{"formula": "the reaction cyclo[C(C(CH)(CH3))CCHC(CH3)(O)CHCH]* → cyclo[C(C(C)(CH3))CCHC(CH3)(O)CHCH]* + H* on Ru(10-11)", "xc": "harmonic transition-state theory on r2SCAN+rVV10//rev-vdW-DF2", "remark": "the same calculation in rev-vdW-DF2 missed its lab check on barriers", "log10 of the rate constant of the forward reaction in s⁻¹ at 200 °C": 8.3, "log10 of the rate constant of the forward reaction in s⁻¹ at 300 °C": 9.2, "log10 of the rate constant of the forward reaction in s⁻¹ at 400 °C": 9.8, "log10(k_rev/s⁻¹) at 300 °C, per site at unit coverages": 5.6}
{"formula": "loss of one F atom from adsorbed SiF(CH3)3 to the W(110) surface, leaving Si(CH3)3* and F*", "xc": "harmonic transition-state theory on RPBE//rev-vdW-DF2", "remark": "the reactant is unbound in this method, so this means little", "log10 of the rate constant of the forward reaction in s⁻¹ at 200 °C": 0.6, "log10 of the rate constant of the forward reaction in s⁻¹ at 300 °C": 2.5, "log10 of the rate constant of the forward reaction in s⁻¹ at 400 °C": 3.8}
{"formula": "decomposition of chemisorbed or physisorbed CHCNCH to surface-bound CHCNC and H on Al/Ir-terminated IrAl(110)", "xc": "harmonic transition-state theory on RPBE//rev-vdW-DF2", "log10 of the rate constant of the forward reaction in s⁻¹ at 200 °C": -0.2, "log10 of the rate constant of the forward reaction in s⁻¹ at 300 °C": 2.1, "log10 of the rate constant of the forward reaction in s⁻¹ at 400 °C": 3.8, "log10(k_rev/s⁻¹) at 300 °C, per site at unit coverages": 1.6}
{"formula": "the reaction CH3OH* → CH3* + OH* on N/Ti-terminated TiN(100)", "xc": "harmonic transition-state theory on rev-vdW-DF2", "remark": "this method missed its lab check on barriers", "log10 of the rate constant of the forward reaction in s⁻¹ at 200 °C": 1.8, "log10 of the rate constant of the forward reaction in s⁻¹ at 300 °C": 4.0, "log10 of the rate constant of the forward reaction in s⁻¹ at 400 °C": 5.6, "log10(k_rev/s⁻¹) at 300 °C, per site at unit coverages": -4.7, "log10 of the reaction probability per incident gas molecule at 300 °C": -6.4}